Simulation summary

Formula; Symmetry; Functional; Remark; Theoretical band gap [eV]
orthorhombic CoFeSb4O12; Cmmm; HSE06; -; 0.48
tetragonal Y3Pd12Sb; P4/mmm; r²SCAN; -; 0.00
Y3Co2Al3; Pnma; r²SCAN; -; 0.00
CsHg2InCl4; P1; HSE06; -; 2.81
hexagonal Fr2RbAs; P6_3/mmc; HSE06; -; 0.13
monoclinic Pm2TbIn3Te6; C2/m; HSE06; 4f levels left out; 0.12
tetragonal PdPt2Cu5; I4/mmm; r²SCAN; -; 0.00
monoclinic magnesium ferrite (MgFe2O4); C2/m; HSE06; -; 3.53
trigonal KPuTiO6; P-31c; r²SCAN; -; 1.91
tetragonal GdRuIrGe2; I-4m2; HSE06; -; 0.00
monoclinic FeCuP6; C2/m; r²SCAN; -; 0.00
monoclinic Ag2Al2GeO6; C2/m; HSE06; -; 3.00